Crystal  Case  Method  Remark  Result
AlF3* dissociation to AlF2* + F* at the (111) surface of molybdenum  -  r2SCAN+rVV10//rev-vdW-DF2  this method puts whole depositions too far uphill  reaction energy (each species adsorbed separately) 0.73 eV
reaction Ru(EtCp)(dmpd)* + O* → Ru(CH3C(CH2)CHC(CH2)CH2)(EtCp)* + OH* on Ru(10-15)  dmpd: 2,4-dimethylpentadienyl  r2SCAN+rVV10//rev-vdW-DF2  this method puts whole depositions too far uphill  reaction energy (each species adsorbed separately) -0.98 eV
amorphous SiO2 with 4.1 OH per nm²  reaction O-H* + Ti(NMe2)4 → O-Ti(NMe2)3* + HNMe2 (Ti(NMe2)4 = tetrakis(dimethylamido)titanium) at a full inhibitor layer of bis(dimethylamino)dimethylsilane (bound by SiMe2(NMe2)2 + H* → SiC4H12N* + C2H7N; 2.1 per nm²), 1.45 nm² cell  r2SCAN+rVV10  not checked against measurements; one patch of a glass that a learned potential made; the slab has a lower form  reaction energy (from the separated reactants to the adsorbed products) -0.68 eV; reaction energy (from the separated reactants to the separated products) -0.61 eV
cyclo[C(CCO)CCHCHCH]* fragmentation to cyclo[C(C)CCHCHCH]* + CO* on the (211) surface of rhodium  -  rev-vdW-DF2  not checked against measurements  reaction energy (each species adsorbed separately) -0.69 eV
Cl/NH-terminated β-Si3N4(0001) (6.0 Cl nm⁻², 6.0 NH nm⁻²)  reaction Cl* + SiMe3(NMe2) → NMe2* + SiMe3Cl (SiMe3(NMe2) = (dimethylamino)trimethylsilane), 1.50 nm² surface unit cell  r2SCAN+rVV10  not checked against measurements  reaction energy (from the separated reactants to the adsorbed products) -0.55 eV; reaction energy (from the separated reactants to the separated products) -0.23 eV; desorption energy of the gaseous product 0.31 eV
reaction Ir(acac)* + H* → Ir* + Hacac* on Ir(111)  Hacac: acetylacetone (enol), acac: acetylacetonate  rev-vdW-DF2  this method puts whole depositions too far uphill  reaction energy (each species adsorbed separately) 0.63 eV
O2* dissociation to 2 O* on W(110)  -  optB88-vdW//rev-vdW-DF2  not checked against measurements  reaction energy (each species adsorbed separately) -6.98 eV
hydroxylated wurtzite ZnO(0001) with 5.6 bridging OH/nm²  reaction O-H* + Hf(NEtMe)4 → O-Hf(NEtMe)3* + HNEtMe (first ligand exchange), surface cell area 1.08 nm²  rev-vdW-DF2//r2SCAN+rVV10  not checked against measurements; other bonds change too; the polar slab has an unscreened field  reaction energy (from the separated reactants to the separated products) -2.39 eV; reaction energy (from the separated reactants to the adsorbed products, before desorption) -2.88 eV; desorption energy of the gaseous product 0.49 eV
OH-terminated amorphous HfO2 (6.7 OH nm⁻²)  reaction O-H* + HfCp2Cl2 → O-Hf(C5H5)Cl2* + CpH (HfCp2Cl2 = dichlorobis(cyclopentadienyl)hafnium) at a full inhibitor layer of aniline (bound by aniline + OH* → C6H6N* + H2O; 4.2 per nm²), less one molecule per cell,, 1.19 nm² surface unit cell  optB88-vdW//r2SCAN+rVV10  not checked against measurements; one patch of a glass that a learned potential made; other bonds change too  reaction energy (from the separated reactants to the adsorbed products) -0.34 eV; reaction energy (from the separated reactants to the separated products) -0.05 eV
TiN(111), with a full layer of NH in the places of the next N  reaction N-H* + MoCl5 → N-MoCl4* + HCl, 0.93 nm² cell  RPBE//r2SCAN+rVV10  not checked against measurements  reaction energy (from the separated reactants to the adsorbed products) 0.85 eV; reaction energy (from the separated reactants to the separated products) 0.53 eV; reaction energy (from the separated reactants to the separated products, with the surface annealed) -0.85 eV; desorption energy of the gaseous product -0.32 eV
Si(001)-(2×1), bare except at the reaction site  reaction SiCl3* → SiCl2* + Cl* (decomposition of an adsorbed fragment; the group's Cl moves to a surface Si atom that is two bonds from its site, and its Si atom bonds to a surface Si atom that is two bonds from its site) at the two atoms of one dimer (Si-SiCl3 and Si-Cl), surface cell area 2.36 nm²  RPBE//r2SCAN+rVV10  not checked against measurements  reaction energy (to the product, at the best site found) -0.60 eV
dissociation of adsorbed HBr into adsorbed Br and H on the Al-terminated γ-TiAl(110) surface  -  RPBE//rev-vdW-DF2  not checked against measurements  reaction energy (each species adsorbed separately) -1.53 eV
elementary step SiFN(CH3)2* + * → N(CH3)2* + SiF* on Si-terminated Mo3Si(110)  -  r2SCAN+rVV10//rev-vdW-DF2  not checked against measurements  reaction energy (each species adsorbed separately) 0.40 eV